First-principles data

CSi3 (space group P-6m2, hexagonal) | r²SCAN | lowest optical phonon frequency at Γ (imaginary shown as negative) 92.99 cm⁻¹
Ca2LaC2 (space group R-3m), on the lattice of Ca2LaN2 | r2SCAN+D3(BJ) | lowest optical phonon frequency at Γ (imaginary shown as negative) -52.83 cm⁻¹
Sc3YC2Te2 (space group P3m1, trigonal) | SevenNet-0 (machine-learned potential) | lowest optical phonon frequency at Γ (imaginary shown as negative) 71.65 cm⁻¹
SnCuLa (space group P63mc, hexagonal), lattice fixed to that of LaAuSn | PET-MAD-S 1.6 (machine-learned potential) | lowest optical phonon frequency at Γ (imaginary shown as negative) 31.61 cm⁻¹
GaCo7 (space group Fm-3m, cubic) | PET-OMat-S (machine-learned potential) | lowest optical phonon frequency at Γ (imaginary shown as negative) 87.21 cm⁻¹
VBaN3 (space group Cmcm, orthorhombic), external pressure of 16 GPa | HSE06 | lowest optical phonon frequency at Γ (imaginary shown as negative) -430.4 cm⁻¹
Na2RbLiS2 (space group P4mm, tetragonal) | PBEsol | lowest optical phonon frequency at Γ (imaginary shown as negative) -103.2 cm⁻¹ | orientationally averaged electronic relative permittivity εr,∞ 3.902 | directionally averaged long-wavelength refractive index 1.975 | optical birefringence (extraordinary minus ordinary) -0.061
TaW5 (space group Cmmm) | PBEsol | lowest optical phonon frequency at Γ (imaginary shown as negative) 150.0 cm⁻¹